Computed values

Task: estimate the harmonic transition-state theory on RPBE//rev-vdW-DF2 result for RuCl₄* → RuCl₃* + Cl* on Ru(0001) already carrying 13.8 × 10¹⁴ Al adatoms/cm² (slab cell with a surface area of 1.02 nm²) (remark: may be too fast, as any rise to the separated fragments isn't counted; further bonds break past the saddle).
Answer: log10 of the forward rate constant in s⁻¹ (200 °C) 9.3, log10 of the forward rate constant in s⁻¹ (300 °C) 10.0, log10 of the forward rate constant in s⁻¹ (400 °C) 10.5 and log10 of the reaction probability per collision from the gas (300 °C) 0.0

Q: What does harmonic transition-state theory on optB88-vdW//rev-vdW-DF2 give for IrCl₃* → IrCl₂* + Cl* on Ir(111) already carrying 15.5 × 10¹⁴ Zn adatoms/cm² (slab cell with a surface area of 1.03 nm²) (remark: the same calculation in rev-vdW-DF2 missed its lab check on clean surfaces' barriers; it may split as it lands; may be too fast, as any rise to the separated fragments isn't counted)?
A: The log10 of the forward rate constant in s⁻¹ (200 °C) is 11.2, the log10 of the forward rate constant in s⁻¹ (300 °C) is 11.5 and the log10 of the forward rate constant in s⁻¹ (400 °C) is 11.6.

Q: What does harmonic transition-state theory on rev-vdW-DF2 give for bond cleavage in CH₃OH* to yield CH₂OH* and H* on Mo(321) with an acetylacetonate adlayer of 1.8 ligands nm⁻² (1.67 nm² cell, acac: acetylacetonate) (remark: this method missed its lab check on clean surfaces' barriers; the layer has a lower arrangement that the search missed)?
A: The log10 of the forward rate constant in s⁻¹ (200 °C) is 5.9, the log10 of the forward rate constant in s⁻¹ (300 °C) is 7.1, the log10 of the forward rate constant in s⁻¹ (400 °C) is 7.9 and the log10 of the backward rate constant in s⁻¹ (300 °C, per site at unit coverages) is 0.7.

Task: estimate the harmonic transition-state theory on r2SCAN+rVV10//rev-vdW-DF2 result for the elementary step RhCl(PF₃)₂* + H* ⟶ Rh(PF₃)₂* + HCl* on H-precovered Rh(111) at 5.1 H per nm² (slab cell with a surface area of 1.57 nm²) (remark: the same calculation in rev-vdW-DF2 missed its lab check on clean surfaces' barriers; it may split as it lands; the barrier may be too low, as DFT didn't follow the whole path; DFT didn't follow the whole path; the slab's lower magnetic state isn't used; may be too fast, as any rise to the separated fragments isn't counted).
Answer: log10 of the forward rate constant in s⁻¹ (200 °C, per site at unit coverages) -4.8, log10 of the forward rate constant in s⁻¹ (300 °C, per site at unit coverages) -1.3 and log10 of the forward rate constant in s⁻¹ (400 °C, per site at unit coverages) 1.2